Simulation summary

Calculations on Cu2LaGeSi (I4mm) with HSE12s yield a calculated band gap of 0.00 eV. With HSE06+D3(BJ), we obtain for NbS2F2 (P-1) (4 GPa) a calculated band gap of 2.59 eV.